{"compound": "Mg3RhCu2", "space_group": "P4/mmm", "method": "PET-OMAD-S (machine-learned potential)", "GH [GPa]": 40.87, "Hill Young's modulus EH [GPa]": 105.3, "C11 [GPa]": 116.6, "C12 [GPa]": 70.58, "C13 [GPa]": 69.52, "C33 [GPa]": 98.61}